Simulation summary

compound, space group, system, method, remark, electron affinity [eV], experiment
(010) CoCa₂SbO₆ surface, "P2₁/c, monoclinic", "terminated by 2 O over Ca, from the bulk band edges", r²SCAN+U, -, 5.09, -
MgSn2F6, P21/c, "(011) surface, ending in F over F and Sn, from the bulk band edges", r²SCAN, -, 1.92, -
(116) Ga₂CuAsSe₂ surface, "I-4m2, tetragonal", "terminated by Ga2CuAsSe2 over Ga2CuAsSe2, from the bulk band edges", HSE06, -, 4.45, -
(100) monoclinic Gd₂O₃ surface, -, "terminated by half a plane of O over GdO, from the bulk band edges", HSE06, -, 1.65, Gd2O3 (Ia-3): electron affinity = 2.5 eV
(001) BeGeSb₂ surface, "I-42d, tetragonal", "terminated by half a plane of Sb over BeGe, from the bulk band edges", HSE06, -, 4.13, -
monoclinic CuNb2O6, P21/c, "(011) surface, ending in O over O and O, from the bulk band edges", r²SCAN, -, 5.18, -
Nd₃ReO₇ (neodymium rhenium oxide), "Cmcm, orthorhombic", "(110)-oriented surface, terminated by 2 O over O, from the bulk band edges", HSE06, 4f levels left out, 3.30, -
(100) SbF₅ surface, "C2/c, monoclinic", "terminated by F over F and SbF, from the bulk band edges", HSE06, -, 5.93, -
(001) AlAgSiSe₄ surface, "I-4, tetragonal", "terminated by half a plane of Al over 2 Se, from the bulk band edges", HSE06, -, 3.39, -
(101) Pb₄AgO₄Cl surface, "P4/n, tetragonal", "terminated by Pb over OCl and AgPb, from the bulk band edges", HSE06, -, 2.96, -
BaNd₂NiO₅ (barium neodymium nickel oxide), "Immm, orthorhombic", "(011)-oriented surface, terminated by half a plane of Ba over O, from the bulk band edges", r²SCAN+U, 4f levels left out, 0.50, -
C8H6Br2CdN4, Cmcm, "(001) surface, ending in Br over CdC8N4H6, from the bulk band edges", HSE06, -, 5.02, -
(10-10) Sc₂H₃P₃O₉ surface, "P6₃/m, hexagonal", "terminated by H over P, from the bulk band edges", HSE06, -, 1.53, -
Ca₃La₂Si₄ (calcium lanthanum silicide), "P2₁/c, monoclinic", "(11-1)-oriented surface, terminated by half a plane of Ca over La, from the bulk band edges", HSE06, -, 1.94, -
BaIn₂P₂ (barium indium phosphide), "P6₃/mmc, hexagonal", "(10-11)-oriented surface, terminated by half a plane of BaIn₂ over In, from the bulk band edges", r²SCAN+rVV10, -, 1.88, -
Na₂LiGaAs₂ (sodium lithium gallium arsenide), "Cmce, orthorhombic", "(130)-oriented surface, terminated by Na over As, Na, LiGa, As, Na and As, from the bulk band edges", r²SCAN, -, 1.86, -